Computed values

Within ωB97M-V//r2SCAN+rVV10, the reaction SiHCl(g) → SiHCl* (addition to dangling bonds; one Si atom bonds to the bare site) at a bare Si atom at a step's edge on 4H-polytype SiC, (000-1) surface with bilayer steps, remaining dangling bonds terminated by H (next to an H-covered Si atom, in-plane cell area 2.62 nm²) (remark: not checked against measurements) is found to have a reaction energy relative to the separated reactants of -2.17 eV. the reaction HCl* → Cl* + H* on Si-terminated CoSi2(111) precovered with 5.4 SiCl per nm² (1.12 nm² cell) was studied in rev-vdW-DF2 (remark: not checked against measurements), where its reaction energy for separately adsorbed reactants and products equals -0.63 eV. Within PBEsol + Boltzmann transport with electron-phonon scattering, LiPd (space group P-6m2) (remark: the same calculation in r2SCAN missed its lab check on Hall coefficients for a constant mean free path; so anisotropic that a polycrystal's value can lie far from the mean) is found to have a normal Hall coefficient at 295 K (low field along a, negative for n-type conduction) of -1.48 ×10⁻¹⁰ m³/C, a low-field ordinary Hall coefficient R_H at 295 K for B ∥ c of -0.318 ×10⁻¹⁰ m³/C, a direction-averaged initial slope dρ_H/dB of the ordinary Hall resistivity at 295 K (negative if electron-like) of -1.10 ×10⁻¹⁰ m³/C and a phonon-limited Hall mobility at 295 K from direction-averaged transport coefficients of 31 cm²/(V s). Within LAK on r2SCAN geometries, an O atom (bonded to 2 In and 1 Ga; 3.51 Å from the defect) at interstitial H (charge +1; as a hydroxyl; nearest metals Zn at 2.3 Å, In at 2.4 Å, Ga at 2.5 Å, Zn at 2.7 Å and In at 3.0 Å) in amorphous In-Ga-Zn oxide (In:Ga:Zn = 4:2:3) (remark: such values missed their lab check; a learned potential made the glass; includes a lasting rearrangement of the glass) is found to have a ¹⁷O C_Q of 4.21 MHz. Within ωB97M-V/SMD//B3LYP-D4, the second transition structure in the reaction where the H2PO4⁻ anion cleaves the Si–N bond of Si(OH)3–NHSiH3 (a molecular model of silicon nitride) in water (3 further explicit waters, etchant at 1 mol/L, associative path; at this point: Si-N breaks) is found to have a Si(central)–N(leaving) Wiberg index of 0.11, an IAO partial charge of the central Si of 1.91 e and a q_IAO(leaving N) of -1.00 e. H in an interstitial position paired with F in an interstitial position (H_i–F_i) in bixbyite In2O3 (charge-state-specific ground-state geometry) was studied in HSEsol (remark: not checked against measurements), where its charge-state transition level (+1/0) referenced to the VBM equals 0.27 eV, its d(E_T − E_V)/dp, +1/0 level equals -4 meV/GPa and its pressure coefficient of the energy separation from the (+1/0) level up to the CBM equals 39 meV/GPa. Within RPBE ΔSCF on r2SCAN+rVV10 geometries, a C atom (in C4H11OSi; bonded to 3 H and Si, and to Ru of the surface) of reacted SiMe3(OEt) (split into C4H11OSi (on Ru) and CH3 (on Ru)) on pristine ruthenium (0001) substrate (adsorbed at an areal density of 0.99/nm²) (remark: its lab check passed, but had no case like this; other products may be lower) is found to have a C 1s binding energy (referenced to the Fermi level, calibrated to one measured line) of 283.59 eV. Within LAK on r2SCAN geometries, an O atom (neighbours Zn at 1.88 Å (which has 3 O), Zn at 1.92 Å (4 O), In at 2.08 Å (6 O); 2.48 Å from the defect) with the most spin in its sphere at interstitial H (charge 0; as H on metal; nearest metals Zn at 1.6 Å, In at 2.1 Å, Zn at 3.2 Å, In at 3.5 Å and Ga at 3.6 Å) in low-density a-InGaZnO4 (ρ = 4.75 g/cm³) (remark: a learned potential made the glass; the structure isn't a minimum in HSE06; this form is never the stable one in HSE06) is found to have a ¹⁷O Fermi contact term of -44.0 MHz, an oxygen-17 principal hyperfine parameter A of smallest magnitude of -13.0 MHz, a principal ¹⁷O hyperfine coupling constant of intermediate magnitude of -14.0 MHz and a principal ¹⁷O hyperfine coupling constant of largest magnitude of -105 MHz. The reaction InCl3(g) → InCl2* + Cl* (dissociative adsorption) at the two atoms of one dimer (bare Si and bare Si) on H-terminated Si(001)-2×1 (except at the reaction site) (simulation cell of area 2.36 nm²) was studied in r2SCAN+rVV10 (remark: not checked against measurements), where its reaction energy relative to the separated reactants equals -3.11 eV. Within B3LYP-D4/C-PCM, the second intermediate in the aqueous cleavage of the B-N bond of B(OH)2-NHB(NH2)2 (a cluster model of boron nitride) by HF2⁻ (3 further explicit waters, etchant at 1 mol/L, associative path; at this point: adduct) is found to have a B–N distance to the leaving group of 1.614 Å, a length of the new B-F bond of 1.480 Å and a new bond–leaving group bond angle of 103 deg. Within ωB97M-V//ωB97X-D3(BJ), gaseous Ti(SiMe3)Cl3 (name: trichloro(trimethylsilyl)titanium) is found to have an E(cation//rearranged cation) − E(cation//neutral) of -2.00 eV and a ΔE for anion relaxation from the neutral equilibrium structure of -0.58 eV. a short-circuited W(110)/ZrO2(001)/W(110) capacitor with a monoclinic (P21/c) film (8 cation planes thick, clamped to the polar phase's lattice, twofold axis a along the polar phase's long axis, bcc W strained to fit the film, abrupt single-domain model, at the narrower of its two interfaces) was studied in r2SCAN+rVV10 (remark: not checked against measurements; the film reconstructed here), where its interfacial O–W contact density (O in the film, W in the electrode) equals 15.0 per nm², its shortest O(film)–W(electrode) distance equals 2.02 Å, its ⟨d⟩ of O(film)–W(electrode) contacts equals 2.18 Å, its interfacial Zr–W contact density (Zr in the film, W in the electrode) equals 32.5 per nm², its shortest Zr(film)–W(electrode) distance equals 2.74 Å and its ⟨d⟩ of Zr(film)–W(electrode) contacts equals 3.39 Å. the gas-phase dissociative electron attachment e⁻ + TiF2(NH3) → TiF2⁻ + NH3 was studied in PBE0-D3(BJ)//ωB97X-D3(BJ) (remark: not checked against measurements), where its thermochemical threshold E_th(0 K) equals 0.39 eV. RuCpEt(CO)2 adsorbed on β-Si3N4(0001) with 6.0 F and 6.0 NH per nm² (adsorbed as the whole molecule, 0.67 per square nanometre) was studied in r2SCAN+rVV10, where its Q_Bader(adsorbate), net equals 0.02 e and its adsorption-induced vacuum level shift equals -0.38 eV. Within ωB97M-V/SMD//B3LYP-D4, In–As bond oxidation in In(OH)2(H2O)-AsH2 (InAs cluster model) by aqueous Cl2 (3 extra explicit H2O, [etchant] = 1 M, multistep oxidation pathway) (remark: this method missed its lab check; the metal has fewer neighbors than in many solids, so may react far more easily than its film; the metal may hold too few waters; ωB97M-V's barriers on metals are below measured ones) is found to have a ΔG‡ at 25 °C (maximum rise in G from the reactants or any prior minimum) of 31.1 kJ/mol and a log₁₀(k_TST/s⁻¹) per bond (25 °C, [etchant] = 1 M) of 7.3. Within PBE0-D3(BJ)//ωB97X-D3(BJ), the gas-phase dissociative electron attachment e⁻ + SnH2(OMe)2 → SnH2(OMe)⁻ + OCH3 (remark: not checked against measurements) is found to have a thermochemical threshold E_th(0 K) of 1.00 eV. Within optB88-vdW//rev-vdW-DF2, the fragmentation SiHN(CH3)2(a) → N(CH3)2(a) + SiH(a) on (210)-oriented HfSi with silicon termination (axis convention b < c < a) (remark: the same calculation in rev-vdW-DF2 missed its lab check) is found to have an E_TS − E_IS, with the adsorbed reactant as initial state of 0.95 eV. Within ωB97M-V//ωB97X-D3(BJ), the gas-phase ligand exchange Pt(MeCp)(CH3)3 + Zn(C2H5)2 → Pt(C2H5)(MeCp)(CH3)2 + Zn(C2H5)(CH3) (remark: not checked against measurements) is found to have a 298 K reaction enthalpy of -22.3 kJ/mol, a molar Gibbs energy change on reaction at 100 °C and a pressure of 1 bar of -18.2 kJ/mol, a molar Gibbs energy change on reaction at 200 °C and a pressure of 1 bar of -17.6 kJ/mol, a molar Gibbs energy change on reaction at 300 °C and a pressure of 1 bar of -17.1 kJ/mol and a molar Gibbs energy change on reaction at 400 °C and a pressure of 1 bar of -16.7 kJ/mol. the gas-phase reaction SiF3O⁻ → SiF3⁻ + O was studied in ωB97M-V//ωB97X-D3(BJ) (remark: not checked against measurements), where its ΔE_diss(0 K) equals 6.87 eV. Within r2SCAN+rVV10, the etch step *MoBr2 + *Br → MoBr3(g) (the Mo is an adatom, and takes Br from the terrace) on Mo(110) with a terrace Br coverage of 0.9 nm⁻² (cell area 1.12 nm²) (remark: not checked against measurements; a higher saddle may lie on the way; other bonds change too; the open-shell product is less sure; the saddle may be that of another motion) is found to have an overall barrier including desorption (largest rise from any state to a later one) of 6.57 eV. Within transition-state theory on rev-vdW-DF2//r2SCAN+rVV10, the reaction O-MoCl4* + NH3 → O-MoCl3(NH2)* + HCl (co-reactant's ligand exchange; following O-H* + MoCl5 → O-MoCl4* + HCl; the grafted Mo is bonded to one O of the surface) on α-cristobalite SiO2(101) with 4.9 single silanols per nm² (1.63 nm² cell) (remark: r2SCAN+rVV10 missed its lab check on barriers; the products lie above the transition state) is found to have a log10 of the rate in s⁻¹ per unoccupied site for gas-phase reactant at 1 Torr crossing the barrier at 300 °C of 2.3, a log10 of the rate in s⁻¹ per unoccupied site for gas-phase reactant at 1 Torr crossing the barrier at 400 °C of 2.4, a log10[k(100 °C)/s⁻¹], starting from the adsorbed state of -3.8, a log10[k(200 °C)/s⁻¹], starting from the adsorbed state of 0.0, a log10[k(300 °C)/s⁻¹], starting from the adsorbed state of 2.4 and a log10[k(400 °C)/s⁻¹], starting from the adsorbed state of 4.2. Within r2SCAN-D4//ωB97X-D3(BJ), the gas-phase dissociative electron attachment e⁻ + Mn(MeCp) → Mn + MeCp⁻ (remark: not checked against measurements) is found to have a thermochemical threshold E_th(0 K) of 1.24 eV. Gd,Nb co-doped antipolar orthorhombic Pbca ZrO2 with 3.12% Gd and 3.12% Nb on the cation sites (fully relaxed, single Zr30GdNbO64 SQS) was studied in r2SCAN+rVV10, where its O effective coordination number equals 3.4 and its average length of bonds to O equals 2.146 Å. ruthenium cluster (n = 3) on a bare GaAs(110) substrate (lowest-energy isomer located, incl. any surface reaction) was studied in r2SCAN+rVV10 (remark: this method missed its lab check; an atom lies within the surface; it reacts with the surface, and a lower structure may well be missing), where its E_b = [n E_adatom/slab − E_cluster/slab − (n − 1) E_slab]/n equals 1.08 eV, its excess energy per atom relative to the bulk metal equals 1.40 eV and its average binding energy per atom of the supported cluster, free-atom reference (positive = bound) equals 5.27 eV.